DFT results

1. the gas-phase ligand exchange TaF5 + SiH2I2 → TaF4I + SiH2FI: ωB97X-D3(BJ) reacting Ta-F bond length in reactant 1 1.85 Å, Mayer bond order of the reacting Ta-F bond in the first reactant 1.07, Ta partial charge in the first reactant (Hirshfeld scheme) 1.04 e, bond distance d(Si–I) (reactant 2, reacting bond) 2.41 Å, Mayer bond order of the reacting Si-I bond in the second reactant 1.18, Hirshfeld charge of the silicon atom in the second reactant 0.24 e